Simulation summary

Q: What does DFT-r2SCAN give for Au2PbSr2 (space group Cmmm)?
A: The interband ε2 at 3 eV is 6.3 and the interband ε2 at 5 eV is 4.8.

Task: estimate the DFT-r2SCAN result for InPd2Y2 (space group Immm).
Answer: interband ε2 at 3 eV 6.6 and interband ε2 at 5 eV 8.5

Q: What does DFT-r2SCAN give for Ag2Ba4Pt (space group C2/m)?
A: The interband ε2 at 0.5 eV is 35, the interband ε2 at 0.75 eV is 29, the interband ε2 at 1 eV is 27, the interband ε2 at 1.25 eV is 16, the interband ε2 at 1.5 eV is 15 and the interband ε2 at 2 eV is 11.

Q: What does DFT-r2SCAN give for AgCaGa (space group Pnma)?
A: The interband ε2 at 0.5 eV is 63, the interband ε2 at 0.75 eV is 40, the interband ε2 at 1 eV is 34, the interband ε2 at 1.25 eV is 20, the interband ε2 at 1.5 eV is 18 and the interband ε2 at 2 eV is 19.